First-principles data

When Nb2VPd [P4/mmm] is calculated with r2SCAN meta-GGA, the mean atoms-in-molecules (AIM) charge on Nb is 0.43 e, the mean atoms-in-molecules (AIM) charge on V is 0.26 e and the mean atoms-in-molecules (AIM) charge on Pd is -1.11 e.
We ran r2SCAN meta-GGA on tetragonal Ca$_{2}$MgPt$_{3}$Ge$_{4}$ [No. 115] and found that its mean atoms-in-molecules (AIM) charge on Ca is 1.44 e, its mean atoms-in-molecules (AIM) charge on Mg is 1.57 e, its mean atoms-in-molecules (AIM) charge on Pt is -1.33 e and its mean atoms-in-molecules (AIM) charge on Ge is -0.12 e.
When Eu2Au3Al4Si2 [Cmmm] is calculated with r2SCAN meta-GGA, the mean atoms-in-molecules (AIM) charge on Eu is 1.38 e, the mean atoms-in-molecules (AIM) charge on Au is -2.94 e, the mean atoms-in-molecules (AIM) charge on Al is 1.77 e and the mean atoms-in-molecules (AIM) charge on Si is -0.51 e.
When monoclinic CoNb$_{2}$Se$_{4}$S$_{2}$ [No. 12] is calculated with r2SCAN+rVV10, the mean atoms-in-molecules (AIM) charge on Co is 0.55 e, the mean atoms-in-molecules (AIM) charge on Nb is 1.71 e, the mean atoms-in-molecules (AIM) charge on Se is -0.61 e and the mean atoms-in-molecules (AIM) charge on S is -0.77 e.
When Sr2Pd6InSi [C2/m] is calculated with r2SCAN meta-GGA, the mean atoms-in-molecules (AIM) charge on Sr is 1.44 e, the mean atoms-in-molecules (AIM) charge on Pd is -0.67 e, the mean atoms-in-molecules (AIM) charge on In is 0.31 e and the mean atoms-in-molecules (AIM) charge on Si is 0.85 e.
We ran r2SCAN meta-GGA on tetragonal Ce$_{2}$FeIr$_{3}$Si$_{4}$ [No. 115] and found that its mean atoms-in-molecules (AIM) charge on Ce is 1.57 e, its mean atoms-in-molecules (AIM) charge on Fe is -0.15 e, its mean atoms-in-molecules (AIM) charge on Ir is -1.68 e and its mean atoms-in-molecules (AIM) charge on Si is 0.51 e.
When rhombohedral K$_{4}$TlPu$_{3}$Se$_{8}$ [No. 166] is calculated with r2SCAN+rVV10, the mean atoms-in-molecules (AIM) charge on K is 0.80 e, the mean atoms-in-molecules (AIM) charge on Tl is 0.66 e, the mean atoms-in-molecules (AIM) charge on Pu is 1.79 e and the mean atoms-in-molecules (AIM) charge on Se is -1.15 e.
We ran r2SCAN meta-GGA on orthorhombic SrMg$_{2}$CrN$_{4}$ [No. 31] and found that its mean atoms-in-molecules (AIM) charge on Sr is 1.50 e, its mean atoms-in-molecules (AIM) charge on Mg is 1.70 e, its mean atoms-in-molecules (AIM) charge on Cr is 1.84 e and its mean atoms-in-molecules (AIM) charge on N is -1.68 e.
When orthorhombic Ni$_{14}$RhCu [No. 38] is calculated with r2SCAN meta-GGA, the mean atoms-in-molecules (AIM) charge on Ni is 0.02 e, the mean atoms-in-molecules (AIM) charge on Rh is -0.35 e and the mean atoms-in-molecules (AIM) charge on Cu is 0.08 e.
When rhombohedral Tm$_{6}$UO$_{12}$ [No. 148] is calculated with r2SCAN meta-GGA, the mean atoms-in-molecules (AIM) charge on Tm is 2.20 e, the mean atoms-in-molecules (AIM) charge on U is 2.98 e and the mean atoms-in-molecules (AIM) charge on O is -1.35 e.
We ran r2SCAN+rVV10 on triclinic CsKSnTeSe$_{2}$ [No. 2] and found that its mean atoms-in-molecules (AIM) charge on Cs is 0.80 e, its mean atoms-in-molecules (AIM) charge on K is 0.82 e, its mean atoms-in-molecules (AIM) charge on Sn is 1.06 e, its mean atoms-in-molecules (AIM) charge on Te is -0.67 e and its mean atoms-in-molecules (AIM) charge on Se is -1.00 e.
When tetragonal V$_{5}$Ga$_{4}$ [No. 139] is calculated with r2SCAN meta-GGA, the mean atoms-in-molecules (AIM) charge on V is 0.46 e and the mean atoms-in-molecules (AIM) charge on Ga is -0.58 e.
When trigonal LaZnSb [No. 156] is calculated with r2SCAN+rVV10, the mean atoms-in-molecules (AIM) charge on La is 1.43 e, the mean atoms-in-molecules (AIM) charge on Zn is -0.34 e and the mean atoms-in-molecules (AIM) charge on Sb is -1.09 e.
We ran r2SCAN+rVV10 on trigonal HfVAt$_{6}$ [No. 162] and found that its mean atoms-in-molecules (AIM) charge on Hf is 1.88 e, its mean atoms-in-molecules (AIM) charge on V is 1.11 e and its mean atoms-in-molecules (AIM) charge on At is -0.50 e.
When orthorhombic TlFeI$_{3}$ [No. 62] is calculated with r2SCAN+U+rVV10, the mean atoms-in-molecules (AIM) charge on Tl is 0.62 e, the mean atoms-in-molecules (AIM) charge on Fe is 1.07 e and the mean atoms-in-molecules (AIM) charge on I is -0.56 e.
We ran r2SCAN+U on monoclinic SmCoB$_{5}$O$_{10}$ [No. 14] and found that its mean atoms-in-molecules (AIM) charge on Sm is 2.32 e, its mean atoms-in-molecules (AIM) charge on Co is 1.46 e, its mean atoms-in-molecules (AIM) charge on B is 2.43 e and its mean atoms-in-molecules (AIM) charge on O is -1.59 e.